Simulation summary

monoclinic As2Se5 (P2_1/c, #14) | diffusion Monte Carlo on cohesion (with LDA's fixed nodes) | diffusion Monte Carlo cohesive energy: 2.61 eV atom⁻¹
anti-Ruddlesden-Popper Ba4Sb2O | diffusion Monte Carlo on cohesion (with LDA's fixed nodes) | diffusion Monte Carlo cohesive energy: 3.93 eV atom⁻¹
monoclinic SrBaSiO4 (P2_1/m, #11) | diffusion Monte Carlo on cohesion (with LDA's fixed nodes) | diffusion Monte Carlo cohesive energy: 6.00 eV atom⁻¹
orthorhombic SeOF2 (Pca2_1, #29) | diffusion Monte Carlo on cohesion (with LDA's fixed nodes) | diffusion Monte Carlo cohesive energy: 3.10 eV atom⁻¹
Mg2AsN3 (Cmc21) | diffusion Monte Carlo on cohesion (with LDA's fixed nodes) | diffusion Monte Carlo cohesive energy: 4.13 eV atom⁻¹
monoclinic Ba2S3 (C2/m, #12) | diffusion Monte Carlo on cohesion (with LDA's fixed nodes) | diffusion Monte Carlo cohesive energy: 4.38 eV atom⁻¹
Ca4N2ClF (R-3m) | diffusion Monte Carlo on cohesion (with LDA's fixed nodes) | diffusion Monte Carlo cohesive energy: 4.36 eV atom⁻¹
monoclinic SrSiN2 (P2_1/c, #14) | diffusion Monte Carlo on cohesion (with LDA's fixed nodes) | diffusion Monte Carlo cohesive energy: 5.40 eV atom⁻¹
monoclinic GeAsSe (C2/m, #12) | diffusion Monte Carlo on cohesion (with LDA's fixed nodes) | diffusion Monte Carlo cohesive energy: 3.22 eV atom⁻¹
double perovskite CaBa2TeO6 | diffusion Monte Carlo on cohesion (with LDA's fixed nodes) | diffusion Monte Carlo cohesive energy: 4.99 eV atom⁻¹
SbSeBr (Pnma) | diffusion Monte Carlo on cohesion (with LDA's fixed nodes) | diffusion Monte Carlo cohesive energy: 2.66 eV atom⁻¹
geikielite (TiMgO3) (R-3, #148) | diffusion Monte Carlo on cohesion (with LDA's fixed nodes) | diffusion Monte Carlo cohesive energy: 5.99 eV atom⁻¹
trigonal AlCaSiH (P3m1, #156) | diffusion Monte Carlo on cohesion (with LDA's fixed nodes) | diffusion Monte Carlo cohesive energy: 3.53 eV atom⁻¹
orthorhombic AlPS4 (P222, #16) | diffusion Monte Carlo on cohesion (with LDA's fixed nodes) | diffusion Monte Carlo cohesive energy: 3.793 eV atom⁻¹
α-Li2O | diffusion Monte Carlo on cohesion (with LDA's fixed nodes) | diffusion Monte Carlo cohesive energy: 4.03 eV atom⁻¹ [measured: cohesive energy = 4.035 eV per atom (atomization energy of the solid, per formula unit)]
monoclinic Sr3Se2O6Cl2 (C2, #5) | diffusion Monte Carlo on cohesion (with LDA's fixed nodes) | diffusion Monte Carlo cohesive energy: 4.53 eV atom⁻¹
trigonal S (P3_221, #154) | diffusion Monte Carlo on cohesion (with LDA's fixed nodes) | diffusion Monte Carlo cohesive energy: 2.79 eV atom⁻¹ [measured: S (Fddd): cohesive energy = 2.8707 eV per atom (standard enthalpy of atomisation)]
ZrSi2O6 (C2/c) | diffusion Monte Carlo on cohesion (with LDA's fixed nodes) | diffusion Monte Carlo cohesive energy: 6.82 eV atom⁻¹
tetragonal NOBrF4 (I4cm, #108) | diffusion Monte Carlo on cohesion (with LDA's fixed nodes) | diffusion Monte Carlo cohesive energy: 2.31 eV atom⁻¹
rhombohedral MgTe6O13 (R-3, #148) | diffusion Monte Carlo on cohesion (with LDA's fixed nodes) | diffusion Monte Carlo cohesive energy: 3.67 eV atom⁻¹
monoclinic RbSbS3 (P2_1, #4) | diffusion Monte Carlo on cohesion (with LDA's fixed nodes) | diffusion Monte Carlo cohesive energy: 3.13 eV atom⁻¹
cubic BaNa6I8 (Fm-3m, #225) | diffusion Monte Carlo on cohesion (with LDA's fixed nodes) | diffusion Monte Carlo cohesive energy: 2.94 eV atom⁻¹
antifluorite Na2S (Fm-3m) | diffusion Monte Carlo on cohesion (with LDA's fixed nodes) | diffusion Monte Carlo cohesive energy: 3.02 eV atom⁻¹ [measured: cohesive energy = 204.7 kcal/mol (experimental atomization energy per formula unit)]
rhombohedral Ba2NH (R-3m, #166) | diffusion Monte Carlo on cohesion (with LDA's fixed nodes) | diffusion Monte Carlo cohesive energy: 3.39 eV atom⁻¹